Calculated properties

1. IrLu3SiTe2 (R3m, #160): r2SCAN rms group velocity of electrons at the Fermi energy 4.39 10⁵ m/s, middle plasma frequency divided by the lowest 2.9
2. GeMnRh (Pnma, #62): r2SCAN rms group velocity of electrons at the Fermi energy 4.60 10⁵ m/s, ω_p²(majority spin) − ω_p²(minority spin) 5.0 eV²
3. GeYZn (P6_3/mmc, #194): r2SCAN rms group velocity of electrons at the Fermi energy 5.52 10⁵ m/s, middle plasma frequency divided by the lowest 1.6
4. B6Co2Ru4Ta3 (P1, #1): r2SCAN rms group velocity of electrons at the Fermi energy 1.29 10⁵ m/s
5. RuY3 (Pnma, #62): r2SCAN rms group velocity of electrons at the Fermi energy 2.34 10⁵ m/s
6. P3Pa2Pt3Sr (P-6m2, #187): r2SCAN rms group velocity of electrons at the Fermi energy 1.44 10⁵ m/s
7. UIr3B2 (P6/mmm): r2SCAN rms group velocity of electrons at the Fermi energy 4.83 10⁵ m/s
8. B2MnW2 (P4/mbm, #127): r2SCAN rms group velocity of electrons at the Fermi energy 4.60 10⁵ m/s
9. Co3Ni2Th (P6/mmm, #191): r2SCAN rms group velocity of electrons at the Fermi energy 2.61 10⁵ m/s, ω_p²(majority spin) − ω_p²(minority spin) 0.0 eV²
10. Pd2Si3Y3 (Cmcm, #63): r2SCAN rms group velocity of electrons at the Fermi energy 4.04 10⁵ m/s
11. L12 Co3Ti: r2SCAN rms group velocity of electrons at the Fermi energy 3.39 10⁵ m/s, ω_p²(majority spin) − ω_p²(minority spin) -11.6 eV²
12. In5Sn3 (Pmma, #51): r2SCAN rms group velocity of electrons at the Fermi energy 8.65 10⁵ m/s, middle plasma frequency divided by the lowest 3.0
13. NbPt3 (Pmmn): r2SCAN rms group velocity of electrons at the Fermi energy 3.82 10⁵ m/s
14. CCd2La3 (P4_132, #213): r2SCAN rms group velocity of electrons at the Fermi energy 2.32 10⁵ m/s
15. Ir2Lu4Sb3 (P-3m1, #164): r2SCAN rms group velocity of electrons at the Fermi energy 3.66 10⁵ m/s, middle plasma frequency divided by the lowest 1.6
16. IrMgP (Pmc2_1, #26): r2SCAN rms group velocity of electrons at the Fermi energy 4.56 10⁵ m/s
17. NaO4Pd3 (Pm-3n, #223): r2SCAN rms group velocity of electrons at the Fermi energy 3.52 10⁵ m/s
18. BaCoP2 (Cmcm): r2SCAN rms group velocity of electrons at the Fermi energy 2.31 10⁵ m/s
19. Fe4Ti3Zn (Im-3m, #229): r2SCAN rms group velocity of electrons at the Fermi energy 4.14 10⁵ m/s, ω_p²(majority spin) − ω_p²(minority spin) 13.3 eV²
20. CaNi2Pt3 (P6/mmm, #191): r2SCAN rms group velocity of electrons at the Fermi energy 3.96 10⁵ m/s, ω_p²(majority spin) − ω_p²(minority spin) 0.0 eV²
21. CuFe2Ge (F-43m, #216): r2SCAN rms group velocity of electrons at the Fermi energy 2.72 10⁵ m/s, ω_p²(majority spin) − ω_p²(minority spin) 0.0 eV²
22. Ga3Zr5 (P6_3/mcm, #193): r2SCAN rms group velocity of electrons at the Fermi energy 2.42 10⁵ m/s
23. Mn2AuHg (Fm-3m): r2SCAN rms group velocity of electrons at the Fermi energy 6.99 10⁵ m/s
24. RuRhP2 (P21/m): r2SCAN rms group velocity of electrons at the Fermi energy 6.21 10⁵ m/s
25. Nb3S2Ta2 (I4/mmm, #139): r2SCAN rms group velocity of electrons at the Fermi energy 4.45 10⁵ m/s, plasma frequency anisotropy ωp,max/ωp,min 1.72
26. AlFe2Ga (I4/mmm, #139): r2SCAN rms group velocity of electrons at the Fermi energy 4.65 10⁵ m/s
27. CsPt6P2 (I4/mmm): r2SCAN rms group velocity of electrons at the Fermi energy 5.31 10⁵ m/s, middle plasma frequency divided by the lowest 7.0
28. TaNb2O3 (P42/mmc): r2SCAN rms group velocity of electrons at the Fermi energy 5.99 10⁵ m/s
29. CdCu2Y2 (P4/mbm, #127): r2SCAN rms group velocity of electrons at the Fermi energy 4.14 10⁵ m/s
30. Heusler MnPd2Sn: r2SCAN rms group velocity of electrons at the Fermi energy 8.75 10⁵ m/s, ω_p²(majority spin) − ω_p²(minority spin) 15.2 eV²
31. Ba3Ca2Ge3 (I-42m, #121): r2SCAN rms group velocity of electrons at the Fermi energy 3.73 10⁵ m/s
32. B2 ScZn (Pm-3m, #221): r2SCAN rms group velocity of electrons at the Fermi energy 4.69 10⁵ m/s